Calculated properties

When Cu8Au4In (Pmm2) is calculated with r²SCAN, the Cu 3d partial density of states at the Fermi level per eV per Cu atom is 0.10, the Au 5d partial density of states at the Fermi level per eV per Au atom is 0.097, the In 5s partial density of states at the Fermi level per eV per In atom is 0.087 and the In 5p partial density of states at the Fermi level per eV per In atom is 0.44. When Y5RhPd4 (P4/mmm) is calculated with r²SCAN, the Y 4d partial density of states at the Fermi level per eV per Y atom is 0.60, the Rh 4d partial density of states at the Fermi level per eV per Rh atom is 0.63 and the Pd 4d partial density of states at the Fermi level per eV per Pd atom is 0.16. When YZrB4 (Immm) is calculated with r²SCAN, the Y 4d partial density of states at the Fermi level per eV per Y atom is 0.34, the Zr 4d partial density of states at the Fermi level per eV per Zr atom is 0.49 and the B 2p partial density of states at the Fermi level per eV per B atom is 0.078. When LaAu9Sn2 (R-3m) is calculated with r²SCAN, the La 5d partial density of states at the Fermi level per eV per La atom is 0.98, the La 4f partial density of states at the Fermi level per eV per La atom is 0.11, the Au 5d partial density of states at the Fermi level per eV per Au atom is 0.11, the Sn 5s partial density of states at the Fermi level per eV per Sn atom is 0.095 and the Sn 5p partial density of states at the Fermi level per eV per Sn atom is 0.60. We ran r²SCAN+U+rVV10 on Rb2MnI6 (Fm-3m) and found that its Mn 3d partial density of states at the Fermi level per eV per Mn atom is 0.16 and its I 5p partial density of states at the Fermi level per eV per I atom is 0.78. We ran r²SCAN on A15 iron and found that its Fe 3d partial density of states at the Fermi level per eV per Fe atom is 0.73. We ran r²SCAN on Ba2Au6ZnBi (C2/m) and found that its Ba 5d partial density of states at the Fermi level per eV per Ba atom is 0.43, its Au 5d partial density of states at the Fermi level per eV per Au atom is 0.056, its Zn 3d partial density of states at the Fermi level per eV per Zn atom is 0.008, its Bi 6s partial density of states at the Fermi level per eV per Bi atom is 0.024 and its Bi 6p partial density of states at the Fermi level per eV per Bi atom is 0.46. When ScNi6Ga6 (Immm) is calculated with r²SCAN, the Sc 3d partial density of states at the Fermi level per eV per Sc atom is 0.72, the Ni 3d partial density of states at the Fermi level per eV per Ni atom is 0.63, the Ga 4s partial density of states at the Fermi level per eV per Ga atom is 0.039 and the Ga 4p partial density of states at the Fermi level per eV per Ga atom is 0.34. When Ca2Cu5Zn4 (Fmmm) is calculated with r²SCAN, the Ca 3d partial density of states at the Fermi level per eV per Ca atom is 0.49, the Cu 3d partial density of states at the Fermi level per eV per Cu atom is 0.098 and the Zn 3d partial density of states at the Fermi level per eV per Zn atom is 0.008. When HfMo2 (I4/mmm) is calculated with r²SCAN, the Hf 5d partial density of states at the Fermi level per eV per Hf atom is 0.54 and the Mo 4d partial density of states at the Fermi level per eV per Mo atom is 0.47. We ran r²SCAN on Mg5PdAg4 (P4/mmm) and found that its Pd 4d partial density of states at the Fermi level per eV per Pd atom is 0.17 and its Ag 4d partial density of states at the Fermi level per eV per Ag atom is 0.028. We ran r²SCAN on ordered Hf0.75Zr0.25Al2 (R3m) and found that its Hf 5d partial density of states at the Fermi level per eV per Hf atom is 0.53, its Zr 4d partial density of states at the Fermi level per eV per Zr atom is 0.61 and its Al 3p partial density of states at the Fermi level per eV per Al atom is 0.025. When Sr4Rh9Ga5 (R-3m) is calculated with r²SCAN, the Sr 4d partial density of states at the Fermi level per eV per Sr atom is 0.22, the Rh 4d partial density of states at the Fermi level per eV per Rh atom is 0.60, the Ga 4s partial density of states at the Fermi level per eV per Ga atom is 0.053 and the Ga 4p partial density of states at the Fermi level per eV per Ga atom is 0.29. When Ta2Rh5Ge (Pbam) is calculated with r²SCAN, the Ta 5d partial density of states at the Fermi level per eV per Ta atom is 0.91, the Rh 4d partial density of states at the Fermi level per eV per Rh atom is 0.50, the Ge 4s partial density of states at the Fermi level per eV per Ge atom is 0.079 and the Ge 4p partial density of states at the Fermi level per eV per Ge atom is 0.26. When Pd3Bi2Se2 (C2/m) is calculated with r²SCAN, the Pd 4d partial density of states at the Fermi level per eV per Pd atom is 0.16, the Bi 6s partial density of states at the Fermi level per eV per Bi atom is 0.014, the Bi 6p partial density of states at the Fermi level per eV per Bi atom is 0.44 and the Se 4p partial density of states at the Fermi level per eV per Se atom is 0.23. When Sc4ZrPt5 (P4/mmm) is calculated with r²SCAN, the Sc 3d partial density of states at the Fermi level per eV per Sc atom is 0.56, the Zr 4d partial density of states at the Fermi level per eV per Zr atom is 1.48 and the Pt 5d partial density of states at the Fermi level per eV per Pt atom is 0.29. When Ti3Ru2Pd (P4/mmm) is calculated with r²SCAN, the Ti 3d partial density of states at the Fermi level per eV per Ti atom is 1.10, the Ru 4d partial density of states at the Fermi level per eV per Ru atom is 0.33 and the Pd 4d partial density of states at the Fermi level per eV per Pd atom is 0.62. We ran r²SCAN on Ba2Zn5Si3 (P4mm) and found that its Ba 5d partial density of states at the Fermi level per eV per Ba atom is 0.33, its Zn 3d partial density of states at the Fermi level per eV per Zn atom is 0.010 and its Si 3p partial density of states at the Fermi level per eV per Si atom is 0.34. When Ni6GaGe (P4/mmm) is calculated with r²SCAN, the Ni 3d partial density of states at the Fermi level per eV per Ni atom is 0.78, the Ga 4s partial density of states at the Fermi level per eV per Ga atom is 0.058, the Ga 4p partial density of states at the Fermi level per eV per Ga atom is 0.051, the Ge 4s partial density of states at the Fermi level per eV per Ge atom is 0.009 and the Ge 4p partial density of states at the Fermi level per eV per Ge atom is 0.086. When Ba2In7Si (P-4m2) is calculated with r²SCAN, the Ba 5d partial density of states at the Fermi level per eV per Ba atom is 0.17, the In 5s partial density of states at the Fermi level per eV per In atom is 0.037, the In 5p partial density of states at the Fermi level per eV per In atom is 0.18 and the Si 3p partial density of states at the Fermi level per eV per Si atom is 0.33. When Hf4Nb2C3S3 (C2/c) is calculated with r²SCAN, the Hf 5d partial density of states at the Fermi level per eV per Hf atom is 0.51, the Nb 4d partial density of states at the Fermi level per eV per Nb atom is 0.77, the C 2p partial density of states at the Fermi level per eV per C atom is 0.069 and the S 3p partial density of states at the Fermi level per eV per S atom is 0.078. When Y3AgGa3 (C2/m) is calculated with r²SCAN, the Y 4d partial density of states at the Fermi level per eV per Y atom is 0.75, the Ag 4d partial density of states at the Fermi level per eV per Ag atom is 0.071, the Ga 4s partial density of states at the Fermi level per eV per Ga atom is 0.016 and the Ga 4p partial density of states at the Fermi level per eV per Ga atom is 0.30. We ran r²SCAN on Sr2GaGe (P2_1/m) and found that its Sr 4d partial density of states at the Fermi level per eV per Sr atom is 0.45, its Ga 4s partial density of states at the Fermi level per eV per Ga atom is 0.010, its Ga 4p partial density of states at the Fermi level per eV per Ga atom is 0.77, its Ge 4s partial density of states at the Fermi level per eV per Ge atom is 0.006 and its Ge 4p partial density of states at the Fermi level per eV per Ge atom is 0.27. When Sc4NiCu2Ag (R-3m) is calculated with r²SCAN, the Sc 3d partial density of states at the Fermi level per eV per Sc atom is 0.78, the Ni 3d partial density of states at the Fermi level per eV per Ni atom is 0.43, the Cu 3d partial density of states at the Fermi level per eV per Cu atom is 0.12 and the Ag 4d partial density of states at the Fermi level per eV per Ag atom is 0.069. When YPd8Zn2 (C2/m) is calculated with r²SCAN, the Y 4d partial density of states at the Fermi level per eV per Y atom is 0.22, the Pd 4d partial density of states at the Fermi level per eV per Pd atom is 0.22 and the Zn 3d partial density of states at the Fermi level per eV per Zn atom is 0.005. We ran r²SCAN on Ba2CrN3 (Cmce) and found that its Ba 5d partial density of states at the Fermi level per eV per Ba atom is 0.086, its Cr 3d partial density of states at the Fermi level per eV per Cr atom is 0.40 and its N 2p partial density of states at the Fermi level per eV per N atom is 0.070. When ordered La3SiTe1.5Se0.5 (C2/m) is calculated with r²SCAN+rVV10, the La 5d partial density of states at the Fermi level per eV per La atom is 0.59, the La 4f partial density of states at the Fermi level per eV per La atom is 0.076, the Si 3p partial density of states at the Fermi level per eV per Si atom is 0.12, the Te 5s partial density of states at the Fermi level per eV per Te atom is 0.002, the Te 5p partial density of states at the Fermi level per eV per Te atom is 0.066 and the Se 4p partial density of states at the Fermi level per eV per Se atom is 0.041. When BaPtBiAs (Cmcm) is calculated with r²SCAN+rVV10, the Ba 5d partial density of states at the Fermi level per eV per Ba atom is 0.22, the Pt 5d partial density of states at the Fermi level per eV per Pt atom is 0.32, the Bi 6s partial density of states at the Fermi level per eV per Bi atom is 0.039, the Bi 6p partial density of states at the Fermi level per eV per Bi atom is 0.39, the As 4s partial density of states at the Fermi level per eV per As atom is 0.040 and the As 4p partial density of states at the Fermi level per eV per As atom is 0.38. We ran r²SCAN on CaAg2Al3 (P6/mmm) and found that its Ca 3d partial density of states at the Fermi level per eV per Ca atom is 0.29, its Ag 4d partial density of states at the Fermi level per eV per Ag atom is 0.045 and its Al 3p partial density of states at the Fermi level per eV per Al atom is 0.29. When Y4GaAlO (Cmcm) is calculated with r²SCAN, the Y 4d partial density of states at the Fermi level per eV per Y atom is 0.33, the Ga 4s partial density of states at the Fermi level per eV per Ga atom is 0.013, the Ga 4p partial density of states at the Fermi level per eV per Ga atom is 0.24, the Al 3p partial density of states at the Fermi level per eV per Al atom is 0.30 and the O 2p partial density of states at the Fermi level per eV per O atom is 0.020. When Cs2PtAs (Amm2) is calculated with r²SCAN+rVV10, the Pt 5d partial density of states at the Fermi level per eV per Pt atom is 0.41, the As 4s partial density of states at the Fermi level per eV per As atom is 0.003 and the As 4p partial density of states at the Fermi level per eV per As atom is 0.58. We ran r²SCAN on Rh5CuZn6 (Immm) and found that its Rh 4d partial density of states at the Fermi level per eV per Rh atom is 0.65, its Cu 3d partial density of states at the Fermi level per eV per Cu atom is 0.097 and its Zn 3d partial density of states at the Fermi level per eV per Zn atom is 0.017.